Calculated properties

Hf$_2$AlN MAX phase
functional: Boltzmann equation in the hybrid HSE06
remark: without scattering by electrons; metallic, and in good metals electrons carry most of the heat; the lattice part leaves out scattering by electrons, so may be too high
electronic thermal conductivity by Wiedemann Franz at 300 K (r2SCAN): 40.00 W/(m K)
ratio of the best direction's lattice thermal conductivity to the worst's at 300 K by the Boltzmann equation in HSE06: 1.98
lattice thermal conductivity in its worst direction at 300 K by the Boltzmann equation in HSE06: 16.65 W/(m K)
mean lattice thermal conductivity in HSE06 at 300 K: 27.5 W/(m K)

fluorite-type PtGa$_2$
functional: Boltzmann equation in r2SCAN
remark: without scattering by electrons; metallic, and in good metals electrons carry most of the heat; the lattice part leaves out scattering by electrons, so may be too high
electronic thermal conductivity by Wiedemann Franz at 300 K (r2SCAN): 67.00 W/(m K)
ratio of the best direction's lattice thermal conductivity to the worst's at 300 K by the Boltzmann equation in r2SCAN: 1.00
lattice thermal conductivity in its worst direction at 300 K by the Boltzmann equation in r2SCAN: 4.60 W/(m K)
mean lattice thermal conductivity in r2SCAN at 300 K: 4.6 W/(m K)

Nb3N2 in R-3c
functional: r2SCAN
remark: without scattering by electrons; metallic, and in good metals electrons carry most of the heat; the lattice part leaves out scattering by electrons, so may be too high
electronic thermal conductivity by Wiedemann Franz at 300 K: 16.00 W/(m K)
lattice thermal conductivity along a at 300 K by the Boltzmann equation in r2SCAN: 57.94 W/(m K)
lattice thermal conductivity along b at 300 K by the Boltzmann equation in r2SCAN: 57.94 W/(m K)
lattice thermal conductivity along c at 300 K by the Boltzmann equation in r2SCAN: 57.30 W/(m K)
mean lattice thermal conductivity with one isotope of each element at 300 K by the Boltzmann equation in r2SCAN: 57.78 W/(m K)
lattice thermal conductivity in its best direction at 300 K by the Boltzmann equation in r2SCAN: 57.94 W/(m K)

Ba$_3$Nb$_2$O$_7$ in I4/mmm, #139
functional: Boltzmann equation in r2SCAN
remark: without scattering by electrons; metallic, and in good metals electrons carry most of the heat; the lattice part leaves out scattering by electrons, so may be too high
electronic thermal conductivity by Wiedemann Franz at 300 K (r2SCAN): 36.00 W/(m K)
ratio of the best direction's lattice thermal conductivity to the worst's at 300 K by the Boltzmann equation in r2SCAN: 2.02
lattice thermal conductivity in its worst direction at 300 K by the Boltzmann equation in r2SCAN: 3.51 W/(m K)
mean lattice thermal conductivity in r2SCAN at 300 K: 5.9 W/(m K)

HfTiInN in P-3m1
functional: r2SCAN
remark: without scattering by electrons; metallic, and in good metals electrons carry most of the heat; the lattice part leaves out scattering by electrons, so may be too high
electronic thermal conductivity by Wiedemann Franz at 300 K: 21.00 W/(m K)
lattice thermal conductivity along a at 300 K by the Boltzmann equation in r2SCAN: 18.81 W/(m K)
lattice thermal conductivity along b at 300 K by the Boltzmann equation in r2SCAN: 18.81 W/(m K)
lattice thermal conductivity along c at 300 K by the Boltzmann equation in r2SCAN: 4.57 W/(m K)
mean lattice thermal conductivity with one isotope of each element at 300 K by the Boltzmann equation in r2SCAN: 14.38 W/(m K)
lattice thermal conductivity in its best direction at 300 K by the Boltzmann equation in r2SCAN: 18.81 W/(m K)

Sc2SiTe in R-3m
functional: r2SCAN
remark: without scattering by electrons; metallic, and in good metals electrons carry most of the heat; the lattice part leaves out scattering by electrons, so may be too high
electronic thermal conductivity by Wiedemann Franz at 300 K: 34.00 W/(m K)
lattice thermal conductivity along a at 300 K by the Boltzmann equation in r2SCAN: 9.03 W/(m K)
lattice thermal conductivity along b at 300 K by the Boltzmann equation in r2SCAN: 9.03 W/(m K)
lattice thermal conductivity along c at 300 K by the Boltzmann equation in r2SCAN: 8.75 W/(m K)
mean lattice thermal conductivity with one isotope of each element at 300 K by the Boltzmann equation in r2SCAN: 9.31 W/(m K)
lattice thermal conductivity in its best direction at 300 K by the Boltzmann equation in r2SCAN: 9.03 W/(m K)

CuPdS2 in Pmna
functional: r2SCAN
remark: metallic, and in good metals electrons carry most of the heat
electronic thermal conductivity by Wiedemann Franz at 300 K: 24.00 W/(m K)
Debye mean of the sound speeds: 1.57 km/s
highest sound speed in any direction: 6.48 km/s
lowest sound speed in any direction: 0.81 km/s
acoustic impedance of a polycrystal: 24.7 MRayl
least lattice thermal conductivity at 300 K by Cahill's model: 0.59 W/(m K)

Hf$_2$InN in P6$_3$/mmc, #194
functional: HSE06
remark: without scattering by electrons; metallic, and in good metals electrons carry most of the heat; the lattice part leaves out scattering by electrons, so may be too high
electronic thermal conductivity by Wiedemann Franz at 300 K (r2SCAN): 31.00 W/(m K)
lattice thermal conductivity along a at 300 K by the Boltzmann equation in HSE06: 25.01 W/(m K)
lattice thermal conductivity along b at 300 K by the Boltzmann equation in HSE06: 25.01 W/(m K)
lattice thermal conductivity along c at 300 K by the Boltzmann equation in HSE06: 12.15 W/(m K)
mean lattice thermal conductivity with one isotope of each element at 300 K by the Boltzmann equation in HSE06: 21.99 W/(m K)
lattice thermal conductivity in its best direction at 300 K by the Boltzmann equation in HSE06: 25.01 W/(m K)